Simulation summary

Zr₂InSe₄ [P2/m]; r2SCAN+rVV10, from the Fermi surface; mean plasma frequency 2.78 eV
Ga₂Ta₅C₃ [R3̄m]; r2SCAN, from the Fermi surface; mean plasma frequency 3.25 eV
thallium molybdenum purple bronze (Mo₆TlO₁₇); r2SCAN, from the Fermi surface; mean plasma frequency 2.38 eV
Zr4TcZn3 [P4/mmm]; r2SCAN, from the Fermi surface; mean plasma frequency 2.93 eV